DFT results

With rev-vdW-DF2, we obtain for CSe2 (space group P42/mnm) (remark: doubtful) a hole effective mass (harmonic mean over directions) of 0.879 m₀. Calculations on MgAg2GeSe4 (space group C2) with DFT (r2SCAN) yield a strong-absorption edge at α = 10 × 10⁴ cm⁻¹ of 1.937 eV, a reflectance R at λ = 589 nm of 31.50 %, a refractive index at 589 nm of 3.196, an imaginary part of the refractive index at 589 nm of 1.028, a refractive index at 193 nm of 2.405 and an imaginary part of the refractive index at 193 nm of 1.787. Calculations on SrCu4Sn (space group F-43m) with DFT (PBEsol) yield a formation enthalpy of -0.12 eV atom⁻¹. Calculations on InCuTiCl6 (space group P312) (-0.75% biaxial strain in the (0001) plane) with hybrid DFT (HSE06) yield a computed minimum direct band gap of 1.543 eV. With DFT (r2SCAN), we obtain for Mo3Co3Ni2 (space group Pmm2) (remark: doubtful) a B_0 of 233 GPa. Calculations on CoNi5 (space group P-62m) with DFT (PBEsol) yield an electronic DOS in a window of about ±0.2 eV centered on the Fermi energy of 1.509 states/eV per atom, a spin polarisation near the Fermi level of -79.40 %, a max. atomic spin moment m_s of 1.782 Bohr magnetons, a magnetocrystalline anisotropy energy (positive for an easy axis) of -0.003 meV per atom, a K_u of -0.049 MJ/m³ and an atomic orbital magnetic moment (most magnetic element) of 0.072 Bohr magnetons. Calculations on VNi3 (space group P63/mmc) with PET-OMat-S (machine-learned potential) yield a softest optical mode frequency at q = 0 (negative if unstable) of 143.6 cm⁻¹. With CHGNet 0.3.0 (machine-learned potential), we obtain for Mg2MoO5 (space group C2) a B_0 of 78 GPa. With PBEsol+DMFT, we obtain for Ir3Co4 (space group R3m) (+2% uniaxial strain along [1-100]) a largest long-lived d-shell local moment in the paramagnetic state of 0.942 Bohr magnetons, a max. d-shell μ_inst of 1.672 Bohr magnetons and a quasiparticle mass enhancement of 2.042. With DFT (r2SCAN), we obtain for Au2Pb (space group Fm-3m) a ⟨d_NN⟩ of 2.890 Å, a unit-cell edge length a of 6.673 Å and an average Pb-site bond length (8 nearest neighbors) of 2.890 Å. Calculations on SrAg2Se2 (space group C2/c) (on the lattice of SrAg2Te2) with DFT (PBEsol) (remark: doubtful) yield a hole effective mass (harmonic mean over directions) of 0.375 m₀. With hybrid DFT (HSE06), we obtain for cotunnite hafnium(IV) oxide (+2% uniaxial strain along [010], other dimensions held) a computed minimum direct band gap of 5.120 eV and a median optical transition energy E_med of 10.44 eV. When unstrained HfO2 (phase not stated) is measured, the smallest direct gap is 5.9 eV.